Calculated properties

According to DFT-r2SCAN, the O atom (of those within 4 Å) whose 1s level changes most at an O vacancy (charge +2) in amorphous Ga-Zn oxide (Ga:Zn = 1:2) (remark: such values missed their lab check; a learned potential made the glass; most sites include a lasting rearrangement of the glass) has a site-averaged magnitude of C_Q for ¹⁷O (31 sites) of 3.97 MHz, a smallest absolute ¹⁷O NQCC (C_Q) of 31 oxygen sites of 1.44 MHz, a highest absolute value of C_Q(¹⁷O) across 31 sites of 6.37 MHz, a variability (1 SD) in the magnitude of the ¹⁷O QCC (C_Q) across 31 sites of 1.38 MHz, a mean absolute ¹⁷O NQCC (C_Q) for the 5 sites with a first coordination shell of 2 Ga and 1 Zn of 5.70 MHz and a mean absolute ¹⁷O NQCC (C_Q) for the 4 sites with a first coordination shell of 2 Ga and 2 Zn of 3.06 MHz. At the r2SCAN+rVV10 level, a single Pb atom adsorbed on Ir(100) (remark: this method missed its lab check on metal adatoms) shows a ΔE_ads from the free atom (negative = exothermic) of -5.507 eV. According to DFT-PBEsol, the band of the bend of OH bonded to Si (mixed with the motion of the slab's own bonds; one mode per cell) at the reacting site after the step O-H* + (O)2HfCl2* → (O)3HfCl* + HCl (earlier: HfCl4 binds at O-H and loses Cl as HCl, then the grafted group loses Cl as HCl to another O-H) on amorphous SiO2 surface carrying 4.1 × 10¹⁴ OH/cm² (1.5 nm² cell) (remark: not checked against measurements; one small patch, and a learned potential made the glass; the product may have lower forms; less sure, as it couples to atoms that were held; rough, from few k-points) has an IR intensity per cell summed over both in-plane directions of 270 km/mol. According to DFT-HSE06, Bi on Se's site in orthorhombic Sb2Se3 (space group Pnma) (on the 4c site with 3 Sb neighbours at a mean 2.87 Å) has a dNN(Bi–Se) at q = +1 of 2.72 Å, a Bi displacement from the ideal lattice site, charge state +1 of 0.72 Å, a dNN(Bi–Sb) at q = -1 of 2.91 Å and a Bi displacement from the ideal lattice site, charge state -1 of 0.22 Å. According to transition-state theory on r2SCAN+rVV10, the reaction W-O + NH3 → W-NH2 + H-O of one molecule with one W-O bond in WO3 glass (at one 1.94 Å bond picked for a low transition state, with the attacked W bonded to 5 O, and the leaving O to 2 W at an angle of 105° to the bond) (remark: not checked against measurements; a learned potential made the glass; other bonds change too; its cells are open ones, with large voids; may be several orders of magnitude too high; the search is unsure in glasses with a metal; counted from a lower form of the glass; no tunnelling or back reaction) has a log10 of the number of reactions per bond per second at 25 °C when equilibrated with the gas at 1 bar of -4.4. According to r2SCAN+rVV10, a free-standing (001) slab of tetragonal (P42/nmc) Hf0.5Zr0.5O2 with 6 cation layers (indexed on a 3.6 × 3.6 × 5.2 Å cell, Hf and Zr in alternate planes, with 1 HF taken up on each face per 26 Å² cell) (remark: not checked against measurements; the film left that phase as it relaxed, and what it became depends on the search; sensitive to the arrangement of H) has an effective coordination number in cation layer 1, counted from the surface with the higher vacuum level of 6.1, an effective coordination number in cation layer 2, counted from the surface with the higher vacuum level of 6.6, an effective coordination number in cation layer 3, counted from the surface with the higher vacuum level of 6.6, an effective coordination number in cation layer 4, counted from the surface with the higher vacuum level of 6.6, an effective coordination number in cation layer 5, counted from the surface with the higher vacuum level of 6.6 and an effective coordination number in cation layer 6, counted from the surface with the higher vacuum level of 6.0. At the r2SCAN+rVV10 level, an isolated slab with 6 metal-atom layers built from bulk P21/c ZrO2 in the (-111) orientation (with 2 H2O taken up on each face, doped with 2 Al for Zr and 1 O vacancy per 44 Å² cell, dopants in the outermost cation layer) (remark: not checked against measurements; includes a lasting rearrangement of the host) shows a mean effective coordination number (ECoN) of Al of 4.5, an average Al–ligand distance in the first coordination shell of 1.818 Å, an average net Bader charge per Al atom of 2.49 e, a d_min(Al–Al) of 2.60 Å, a smallest separation between aluminum and a vacant oxygen site of 2.35 Å and an average change in bond vectors far from the dopants of 0.01 Å. At the ωB97M-V/C-PCM//B3LYP-D4 level, HF/H3O⁺-mediated aqueous Si-O bond scission in SiH(CH3)2-OSiH3, modelling a silylated oxide or a low-k film (3 further explicit waters, etchant at 1 mol/L, its parts already together, direct path with no adduct) (remark: this method missed its lab check) shows a Gibbs free energy of activation ΔG‡ at 25 °C for the greatest climb from the reactants or any previously reached minimum of 90.8 kJ mol⁻¹ and a log10 of the Eyring rate constant per bond (s⁻¹) at 25 °C and 1 M preassociated etchant of -3.1. According to ωB97X-D3(BJ), MoH2Cl2 + H2 → MoH3Cl + HCl (gas-phase protonolysis) has a first reactant's reacting Mo–Cl bond length of 2.23 Å, a MBO(Mo–Cl) for the reacting bond in the first reactant of 1.09, a Hirshfeld charge q_Mo in reactant 1 of 0.56 e, a d(H–H) of the reacting bond in the second reactant of 0.76 Å and a second-reactant H–H Mayer bond order for the bond that reacts of 1.00. According to binary-encounter-Bethe (BEB) theory on G0W0 levels//ωB97X-D3(BJ), gaseous InMe2(vinyl) (name: dimethyl(vinyl)indium) (remark: not checked against measurements) has a total electron ionization cross section at 70 eV of 16.7 Å², a total electron ionization cross section at 100 eV of 16.1 Å², a total electron ionization cross section at 200 eV of 12.8 Å², a total electron ionization cross section at 500 eV of 7.63 Å² and a total electron ionization cross section at 1000 eV of 4.66 Å². According to DFT-HSE06, the P–F complex (P_Si–F_O) in sinoite (disilicon dinitride oxide) (charge +1, spin 1/2, about C1 symmetry, nucleus: N with 1 P at 1.65 Å and 2 Si at 1.77 to 1.78 Å, 1.65 Å from the atom with the most spin) has a smallest-magnitude principal value of the ¹⁴N hyperfine tensor of 9.05 MHz, a nitrogen-14 hyperfine interaction tensor eigenvalue with the middle absolute value of 9.31 MHz, a ¹⁴N HFC tensor principal value of greatest magnitude of 32.1 MHz and a core-polarization contribution to the ¹⁴N isotropic hyperfine coupling constant of -7.25 MHz. According to ωB97M-V/C-PCM//B3LYP-D4, NH3-assisted hydrolysis of the Si–O bond in the SiO2 cluster model Si(OH)F2-OSi(OH)3 in aqueous solution (3 further explicit waters, etchant at 1 mol/L, associative path) (remark: this method missed its lab check; the change with temperature is unreliable) has a log10 of the reaction rate per bond in 1/s from the Eyring equation at 80 °C with 1 M etchant of 4.8. According to PBEsol on HSE06 geometries, a W substitutional on Ga in IGZO (space group P2/m, #10) (Ga and Zn ordered in rows, charge +2, spin 1/2, about Cs symmetry, nucleus: W with 5 O at 1.84 to 2.11 Å, part of the defect and with the most spin) (remark: transition-metal guests' couplings missed their lab check; sensitive to the k-mesh; much of the isotropic part may be the PAW potential's error; the PAW potential made test molecules' isotropic parts too large; the orbital term is left out, and may be large; the isotropic part lacks core polarization) has an A_iso(¹⁸³W) of -41.6 MHz. At the rev-vdW-DF2//r2SCAN+rVV10 level, the reaction Cd(CO)2* + 2 F* → Cd vacancy + CdF2(CO)2(g) at a top Cd atom (originally bonded to 7 F) on CdF2(111) surface (1.50 nm² cell) (remark: not checked against measurements; a state may be metastable) shows a desorption energy of the etching product of 2.04 eV. According to HISS, the vacancy–C complex (V_N–C_Si) in β-silicon nitride (on the N site with 3 Si neighbours at a mean 1.74 Å, net spin 1 μB at charge -2 and 0 μB at charge -3, in a metastable form at charge -3) (remark: the same atoms are lower as another defect; such barriers missed their lab check, and real ones can be far lower) has a height of the crossing point above the initial-state minimum in the configuration coordinate diagram, electron capture at q = -2 of 0.08 eV and a Marcus barrier height for electron trapping at the defect with charge -2 of 0.08 eV. According to rev-vdW-DF2, C(ads) on the Si-terminated (021) face of ZrSi2 (axes c < a < b, 1.6 C atoms/nm², most stable site) (remark: this method missed its lab check on pure metals) has a chemisorption energy of C for μ_C = E(CH4) − 2 E(H2) (gas-phase references, negative if exothermic) of 1.43 eV.